PBEsol predicts that MgCo3O4 [Amm2] (remark: not the ground state) has an energy of formation of -1.1 eV per atom.
PBE gives Dy3Ni13B2 [P6/mmm] an energy of formation of -0.4 eV per atom.
LDA predicts that MgMnSeTe [Pmm2] has an energy of formation of -0.5 eV per atom.
WC gives Li2FeTe2 [P-4m2] (remark: not the ground state; doubtful: it includes the strain energy of another functional's geometry) an energy of formation of -0.4 eV per atom.
MACE-MPA-0 (machine-learned potential) predicts that Pd3Ag2CuSn2 [Pmm2] has an energy of formation of -0.2 eV per atom.
PBE+U predicts that Eu3Pd4Ge4 [I-43m] has an energy of formation of -0.7 eV per atom.
PBEsol predicts that Sn2Ge2SSe3 [R-3m] has an energy of formation of -0.3 eV per atom.
LDA predicts that VWSe2S2 [P3m1] (remark: doubtful: it includes the strain energy of another functional's geometry) has an energy of formation of -0.7 eV per atom.
SevenNet-l3i5 (machine-learned potential) gives ordered Ga0.5Al0.5As [Pmn2_1] an energy of formation of -0.4 eV per atom.
PET-OMAD-S (machine-learned potential) gives In4GaAs3N8 [P3m1] an energy of formation of 0.3 eV per atom.
LDA gives ZrSiN2O [Cm] (remark: doubtful: it includes the strain energy of another functional's geometry) an energy of formation of -2.0 eV per atom.
PBEsol predicts that ordered Si0.5Sn0.5 [R3m] has an energy of formation of 0.1 eV per atom.